First-principles data

compound; space group; system; functional; remark; result
clean (110) surface of tungsten; -; "surface W atom (bonded to 10 W, and to Cl of the adsorbate; level with the adsorbate-free surface's top heavy atom; one of 2 alike) beside reacted HCl (split into Cl (on W) and H (on W)), coverage = 0.88/nm2"; PBEsol ΔSCF on r2SCAN+rVV10 geometries; "its lab check passed, but had no case like this; other products may be lower"; "core-level W 4f7/2 binding energy (from the Fermi level, calibrated to one measured line) 31.25 eV; core-level W 4f7/2 binding-energy shift (relative to the substrate's own line) -0.14 eV"
neutral hydrolysis of the Si-O bond in the silicon oxynitride cluster model Si(NHSiH₃)₂(OH)-OSiH₃ in water; -; 3 additional explicit water molecules, pure water, associative mechanism; ωB97M-V/C-PCM//B3LYP-D4; "this method missed its lab check; the change with temperature is unreliable"; "log10 of the Eyring rate per bond in s⁻¹ (80 °C, in pure water) -2.9; log10 of the Eyring rate per bond in s⁻¹ (160 °C, in pure water) -1.9"
Zr(NMe2)4 adsorbed on β-Si3N4(0001) with 6.0 F and 6.0 NH per nm²; -; coverage 0.67 per nm², reacted: split into ZrC6H18N3F (with F from the surface, unbound) and C2H6N (on Si), 1 Zr-N bond opened; RPBE-D3//r2SCAN+rVV10; "not checked against measurements; other products may be lower"; reactive adsorption energy from the gas (negative if exothermic) -1.38 eV
titanium disilicide; #63; point defect Co_Ti; LAK + defect scattering theory; not checked against measurements; residual resistivity in the dilute limit (averaged over directions) 122 μΩ cm per at.%
boron nitride; #216; nearest-neighbor C_N–S_N pair, Cs-symmetric defect, net charge +1; PBEsol at r2SCAN's lattice; -; mean distance from C to 3 B neighbours (for the defect's C, 96-site cell, one k-point) 1.572 Å
gas-phase reaction GeMe3(SiMe3) → GeMe3 + SiMe3; -; -; a collision-limit estimate on CCSD(T)//PBE0-D3(BJ); not checked against measurements; "log10 of an upper bound on the high-pressure rate constant in s⁻¹ (200 °C) -15.8; log10 of an upper bound on the high-pressure rate constant in s⁻¹ (300 °C) -9.7; log10 of an upper bound on the high-pressure rate constant in s⁻¹ (400 °C) -5.4"
cadmium(II) telluride; #216; perfect dislocation with an angle of 60° between Burgers vector and line direction, Burgers vector 1/2⟨110⟩, line along ⟨110⟩, glide plane (111), core structure: glide set, with a 5/7 ring and a single period, dipole array with cores 22 Å apart; HSE06 on r2SCAN geometries; "the same calculation in r2SCAN missed its lab check; depends a little on where the elastic correction puts the line; the structures' cores lie at unlike spacings"; core energy above that of the lowest structure in r2SCAN (mean of the Cd and Te cores) 0.040 eV/Å
free-standing Hf₀.₅Zr₀.₅O₂ slab (parent phase: polar orthorhombic Pca21, orientation: (100), cation layers: 6); -; polar axis along c, alternating Hf and Zr planes, 1 NH₃ adsorbed per 26 Å² surface cell on each side; r2SCAN+rVV10; not checked against measurements; "polar displacement in the film's middle as a share of the bulk's (along the bulk's direction) 94 %; polar displacement of the cations relative to the anions in the film's middle (in-plane magnitude) 0.272 Å; polar displacement of the cations relative to the anions in the film's middle (toward the positive face) 0.006 Å"
non-crystalline In–Ga–Zn oxide with [In]:[Ga]:[Zn] = 1:3:2; -; "Ga atom (bonded to 4 O; 3.95 Å from the defect) at an O vacancy (charge 0; the missing O was bonded to 1 In, 1 Ga and 2 Zn; nearest metals Ga at 1.4 Å, Zn at 1.4 Å, In at 2.5 Å, Zn at 2.7 Å and Zn at 3.4 Å)"; LAK on r2SCAN geometries; "such values missed their lab check; a learned potential made the glass"; quadrupole coupling C_Q of ⁷¹Ga 19.0 MHz
diamond (carbon); -; nearest-neighbor N_C–V_C pair, charge -1, spin 1, about C3v symmetry, nucleus: C with 4 C at 1.49 to 1.55 Å, 1.49 Å from the atom with the most spin, mean of 3 alike; DD-PBE0 on HSE06 geometries; -; "isotropic ¹³C hyperfine coupling a -9.35 MHz; axial ¹³C hyperfine coupling b (A∥ = a + 2b) 0.66 MHz; net spin on the atom (in its Voronoi cell) -0.006 electrons"
e + ZrF₂Cl₂ → F + ZrFCl₂+ + 2e (dissociative ionization, gas phase); -; -; B2GP-PLYP-D3(BJ)//ωB97X-D3(BJ); not checked against measurements; thermochemical threshold energy at 0 K 14.45 eV
neutral complex [VO(C₃H₂O₄)(OH)(H₂O)₂] in water; -; "distorted octahedral, singlet, ligand bound by 2 carboxyl O; ligand, in any protonation state: malonate"; B3LYP-D4/C-PCM with no outer waters; -; "O-H bond length of the most positive H 0.973 Å; zero-point energy 318.1 kJ/mol; coordination number of V 6"
Cl-terminated Si(001)-(2×1) with rebonded SB steps; -; "reaction SiH4(g) + Cl* → SiH3* + HCl(g) (exchange with a surface group; the two bonds swap partners) at a surface Si atom that is rebonded to a step, 4.73 nm² simulation cell"; rev-vdW-DF2//r2SCAN+rVV10; not checked against measurements; "adsorption energy before reaction (negative if bound) -0.23 eV; reaction energy (from the separated reactants to the separated products) 0.57 eV; reaction energy (from the separated reactants to the adsorbed products, before desorption) 0.54 eV; desorption energy of the gaseous product 0.03 eV"
single Ru atom on freestanding monolayer 1H-WSe₂ with a V_W defect; -; relaxed adsorption configuration, approached from below; r2SCAN+rVV10; this method missed its lab check; height above the sheet's mid-plane -2.51 Å
ZrO₂:Y (Pca2₁, 6.25% cation-site substitution, 1.56% of O sites vacant for charge balance); -; (111)-oriented film at +1% epitaxial strain, biaxial, one Zr₃₀Y₂O₆₃ special quasirandom structure, uniform switching in which polar layers become spacers and vice versa; DFT-PBEsol; not checked against measurements; "switching barrier 26.4 meV per formula unit; energy of the reversed state relative to the start, with the dopants left in place 13.6 meV per formula unit; spontaneous polarization (half the charge switched along c) 45.6 μC/cm²"
F-doped amorphous In-Zn-O (one F_O, In:Zn = 1:3); -; E_F − E_CBM = 0, vs. ½F₂ and ½O₂; DFT-HSE06; "a learned potential made the glass; not checked against measurements; some sites trap no further electrons"; standard deviation over sites of the formation energy (charge +1) 0.36 eV
wurtzite gallium(III) nitride; #186; point defect Sb_Ga, charge +1, spin 1/2, about C3v symmetry, nucleus: Ga with 4 N at 1.93 to 1.96 Å, 1.96 Å from the atom with the most spin, mean of 3 alike; DD-PBE0 on HSE06 geometries; the isotropic part lacks core polarization; "isotropic ⁶⁹Ga hyperfine coupling a -12.0 MHz; axial ⁶⁹Ga hyperfine coupling b (A∥ = a + 2b) 1.24 MHz"
gas-phase reaction SnCl3(NHMe) → SnHCl3 + HN=CH2; -; -; ωB97M(2)//PBE0-D3(BJ); not checked against measurements; activation enthalpy at 298 K (one step) 259.2 kJ/mol
gas-phase reaction SiF3(OtBu) → SiF3(OH) + Me2C=CH2; -; -; transition-state theory on PBE0-D3(BJ); not checked against measurements; "log10 of the high-pressure rate constant in s⁻¹ (200 °C) -7.6; log10 of the high-pressure rate constant in s⁻¹ (300 °C) -3.8; log10 of the high-pressure rate constant in s⁻¹ (400 °C) -1.1"
the gas-phase reaction TaCl4(NHiPr) → TaCl4(NH2) + propene; -; -; CCSD(T)//PBE0-D3(BJ); not checked against measurements; activation enthalpy at 298 K (one step) 234.6 kJ/mol
2H-molybdenum(IV) telluride; #194; point defect Zr_Mo; DFT-HSE06; -; "zero phonon line (hole capture at charge -2) 0.65 eV; relaxation energy (hole capture at charge -2) 0.06 eV; emission peak if radiative (hole capture at charge -2) 0.59 eV; emission width at 300 K (hole capture at charge -2) 0.13 eV"
Cl-passivated Si(001)-(2×1); -; neutral C atom on Si's site, 2.36 nm² simulation cell; r2SCAN+rVV10; -; "mean length of the C atom's bonds to the host (in the sixth atomic layer) 2.01 Å; mean length of the C atom's bonds to the host (in the ninth atomic layer) 2.01 Å"
an O vacancy holding one H in amorphous In-Zn oxide (In:Zn = 5:1); -; -; DFT-r2SCAN; "a learned potential made the glass; not checked against measurements; leaves out levels buried in the valence band; some of its traps are shallow in r2SCAN, and may ionise in a larger cell"; standard deviation over sites of the filled Kohn-Sham defect level (charge -1) 0.24 eV
amorphous Al2O3 with 7.2 F per nm²; -; "surface Al atom (bonded to F and 4 O, and to Cl of the adsorbate; 1.7 Å below the adsorbate-free surface's top heavy atom) beside intact adsorbed AlCl3, coverage 0.90 per nm²"; r2SCAN+rVV10; "one small patch, and a learned potential made the glass; the surface is metastable, as it has a lower form; a bond of the surface opens"; "bond length Al-F 1.81 Å; shortest bond length Al-O 1.83 Å; longest bond length Al-O 2.18 Å; bond length Al-Cl (to the adsorbate) 2.36 Å"
SiCl₂F₂* → SiCl₂F* + F* on the Si-terminated NiSi₂(111) surface; -; -; RPBE//rev-vdW-DF2; DFT didn't follow the whole path; energy of the transition state relative to the gas-phase reactant 1.38 eV
isolated neutral Ti–Ni atom pair; -; lowest state found, head-on (180° c.m. scattering), c.m. energies; scalar-relativistic CCSD(T); not checked against measurements; "distance of closest approach (at 1000 eV) 0.512 Å; distance of closest approach (at 3000 eV) 0.3496 Å"
thermal Ni₂Si ALD with the precursor Ni(CH₂CHCH₂)₂ followed by the co-reactant Si₂H₆ on nickel-terminated δ-phase Ni₂Si(100) (lattice constants b < a < c); -; doses: 10 Pa for 2 s then 100 Pa for 10 s, with 5 s purges; a mean-field microkinetic model on r2SCAN+rVV10//rev-vdW-DF2 (worse than guessing on published processes); "this model missed its lab check; growth from the precursor alone may be false; the precursor already loosens a ligand as it lands; the model has no sink for the precursor's carbon, so any that stays limits growth; saturation is unsure, as dense layers rebuild the surface; unlimited, CVD-like growth from an endless supply of gas, off the film's composition, with solid C favoured"; "net Ni growth per cycle (400 °C) 24000 atoms/nm²; net Si growth per cycle (400 °C) 47000 atoms/nm²"
metallic rhodium; #225; point defect Heᵢ, He at its preferred site, with 6 Rh in its coordination shell; DFT-r2SCAN; -; "Bader charge of He -0.10 e; Bader volume of He 3.1 Å³"
amorphous InGaZnO4 of low density (5.24 g/cm³); -; "O atom (bonded to 1 In, 1 Ga and 1 Zn; 3.07 Å from the defect) at an O vacancy (charge 0; the missing O was bonded to 2 Ga and 1 Zn; nearest metals Ga at 1.5 Å, Ga at 1.6 Å, Zn at 1.9 Å, Zn at 3.1 Å and Ga at 3.7 Å)"; DFT-r2SCAN; "not checked against measurements; a learned potential made the glass; with the core hole its sign may differ"; "initial-state O 1s binding-energy shift (relative to its element's mean in the defect-free film) -0.45 eV; initial-state O 1s binding-energy shift (relative to the same atom without the defect) 0.06 eV"
HfO₂:Be (Pca2₁, 3.12% cation-site substitution, 1.56% of O sites vacant for charge balance); -; (001) film, -2% biaxial strain, one Hf₃₁BeO₆₃ SQS; r2SCAN+rVV10; not checked against measurements; "lattice constant a 5.127 Å; lattice constant b 4.932 Å; lattice constant c 5.101 Å"
gas-phase reaction ZrCl3(SMe) → ZrCl3 + SMe; -; -; a collision-limit estimate on CCSD(T)//PBE0-D3(BJ); not checked against measurements; "log10 of an upper bound on the high-pressure rate constant in s⁻¹ (200 °C) -19.9; log10 of an upper bound on the high-pressure rate constant in s⁻¹ (300 °C) -13.3; log10 of an upper bound on the high-pressure rate constant in s⁻¹ (400 °C) -8.6"
an isolated pair of neutral Ag and Cd atoms; -; lowest electronic state found, relative to the separate atoms; scalar-relativistic MP2; not checked against measurements; "interaction energy (1.6 Å apart) 19.22 eV; interaction energy (1.8 Å apart) 7.403 eV; interaction energy (2 Å apart) 2.472 eV; interaction energy (2.2 Å apart) 0.491 eV; interaction energy (2.4 Å apart) -0.221 eV; interaction energy (2.6 Å apart) -0.400 eV"